Formula, Symmetry, Functional, Result
Ta4Co3, P6/mmm, DFT-HSE06, calculated band-gap energy 0.00 eV
VTa2B2, P4/mbm, PET-OMAD-S (machine-learned potential), single-crystal elastic constant C44 192.3 GPa; ν_VRH 0.221; longitudinal sound speed in the polycrystalline material 6.170 km/s; vt (polycrystal) 3.692 km/s; Debye temperature derived from elastic moduli 540.0 K